First-principles data

1. α-cristobalite SiO2(101) slab bearing 4.9 single silanols (≡Si-OH) per square nanometer of surface, band of the Si-O stretch of OH bonded to Si (the higher in wavenumber of 2 such; one mode per cell) at the reacting site after the step O-H* + Hf(MeCp)2Me(OMe) → O-Hf(MeCp)Me(OMe)* + MeCpH, 1.6 nm² cell: r2SCAN+rVV10 (remark: the product may have lower forms) average bond length for the stretching mode 1.614 Å, longitudinal Cartesian force constant between the bonded atoms 28.2 eV/Å²